According to ωB97X-D3(BJ), the gas-phase ligand exchange PtF6 + SiH2Cl2 → PtHF5 + SiHCl2F (remark: a species has a lower, rearranged form) has a r(Pt–H) for the bond formed in the first product of 1.54 Å, a Mayer bond order of the first product's new platinum–hydrogen bond of 0.87 and a Hirshfeld charge of Pt in the first product of 0.90 e.